First-principles data

formula & symmetry & case & theory & remark & result \\
\hline
Cu$_2$GeSe$_3$ (copper germanium selenide) & P31m & neutral Se monovacancy (next to 2 Cu and 2 Ge), 36-atom cell, from the pure elements & r2SCAN-L & doubtful: it includes the strain energy of another functional's geometry & formation enthalpy 0.3 eV \\
SnS$_2$ (stannic sulfide) & R-3m & Sn-site Cr (site 1 of 2), 1 in 12 & LDA+U & doubtful: the moment doesn't fit the electron count, so bands are partly filled on this k-mesh & net spin magnetic moment per cell 2.366 μB; largest single-site spin moment (m$_{max}$) 3.128 μB \\
VP$_2$O$_7$ & C2/c & vanadium-site Nb, 1 in 4 & r²SCAN & - & net spin magnetic moment per cell 4 μB; largest single-site spin moment (m$_{max}$) 0.805 μB \\
ScAuSi & P-6m2 & (11-20) surface plane, 6.3 Å film & HSE & - & electronic DOS in a window of about ±0.2 eV centered on the Fermi energy 0.320 states/eV per atom \\
ZrTi2GeO8 & Cmm2 & neutral Ti vacancy (site 1 of 2), 48-atom cell & HSE12s & - & computed E$_{LUMO}$ − E$_{HOMO}$ 0.101 eV; net spin magnetic moment per cell 2 μB; largest single-site spin moment (m$_{max}$) 0.808 μB \\
Sr$_4$GaBi & C2/c & Bi-site In, 1 in 4 & r²SCAN & - & a 10.42 angstrom; lattice constant b 15.08 angstrom; lattice parameter c 7.201 angstrom; average distance from the impurity site to the 8 nearest atoms 3.524 angstrom; change in average atomic volume 0.288 % \\
CaZr$_2$TeO$_8$ & Cmmm & - & HSE & - & computed max. energy gap near E$_F$ 4.040 eV; computed E$_{LUMO}$ − E$_{HOMO}$ 4.040 eV \\
ordered PbSe$_{0.5}$Te$_{0.5}$ & I4$_1$/amd & (100) surface plane, 15.7 Å film & r²SCAN & - & ionization energy 4.6 eV \\
Ti5Mn4Cu & P4/mmm & - & PET-OMat-S (machine-learned potential) & - & wavenumber of the lowest-lying optical phonon at the Brillouin zone centre (negative if imaginary) 49.37 cm^-1 \\
ScPdNi4 & F-43m & - & LDA & - & electronic DOS in a window of about ±0.4 eV centered on the Fermi energy 1.309 states/eV per atom \\
L12 Pd3Sn & Pm-3m & Al substituting for Pd, 1 in 24 & r²SCAN & - & a 4.003 angstrom; average distance from the impurity site to the 12 nearest atoms 2.798 angstrom; change in average atomic volume -0.007 % \\
LaZnAs$_2$ & - & (100)-oriented film, about 8 Å thick (on the ordered crystal's own axes), with Ag for the outermost Zn & vdW-DF-cx & - & electronic DOS in a window of about ±0.2 eV centered on the Fermi energy 0.515 states/eV per atom \\